Computed values

crystal, space group, case, method, remark, net μ_spin per cell [μB], max. atomic spin moment m_s [μB]
rhombohedral Bi3S6Sc, #148, "S-site As (As_S) (site 2 of 2), 1 out of 24", r²SCAN+D3(BJ), -, 1, 0.414
tetragonal Ba2IrO4, #123, "neutral Ba vacancy (V_Ba), 28 atoms per supercell", r²SCAN+D3(BJ)-ATM, not the ground state, 10, 1.077
high-temperature hexagonal Al2BaO4, -, "Al-site Zn (Zn_Al), 1 out of 12", r²SCAN+rVV10, -, 1, 0.157
cubic H6PdRb2, #225, "Rb-site Ba (Ba_Rb), 1 out of 8", AM05, doubtful, 0.001, 0.000
orthorhombic LaNiO3, #74, "neutral La vacancy (V_La), 40 atoms per supercell", HISS, -, 5, 1.202
La3YO6, R-3, "N substituting for O (site 1 of 2), 1 in 24", DFT (PBEsol), -, 1, 0.663
trigonal Cd4S5SeZn2, #156, "Cd-site Au (Au_Cd) (site 1 of 4), 1 out of 12", DFT (r2SCAN), "doubtful: the moment doesn't fit the electron count, so bands are partly filled on this k-mesh", 0.556, 0.120
Sr2ScNbO6, P21/c, "Cl substituting for O (site 2 of 3), 1 in 24", hybrid DFT (HSE06), doubtful, 0.250, 0.058
B3 BeS, -, "S-site Ge (Ge_S), 1 out of 27", DFT (PBEsol), -, 2, 0.436
ZnHfN2, I-42d, "neutral Hf-on-Zn antisite, 32-atom cell", DFT (r2SCAN), "doubtful: the moment doesn't fit the electron count, so bands are partly filled on this k-mesh", 1.772, 0.130
Li2SiO3, Cmc21, "B substituting for Si, 1 in 6", LAK, -, 1, 0.419
orthorhombic HK3OS4W, #31, "W-site vanadium, 1 out of 4", DFT (PBEsol), -, 1, 0.197
8H-CSi, -, "Si-site Mn (Mn_Si) (site 2 of 4), 12.5% Mn substitution", AM05, "doubtful: the moment doesn't fit the electron count, so bands are partly filled on this k-mesh", 2.038, 1.817
2H-AgAlO2, -, "Ag-site Pt (Pt_Ag), 1 out of 8", DFT (PBEsol), doubtful, 0.251, 0.095
trigonal HfO8W2, #164, "W-site Ta (Ta_W), 1 out of 6", DFT (r2SCAN), -, 1, 0.592
cubic Br6Rb2V, #225, "neutral He at an interstitial site (He_i), 36 atoms per supercell", hybrid DFT (HSE06), -, 4, 1.142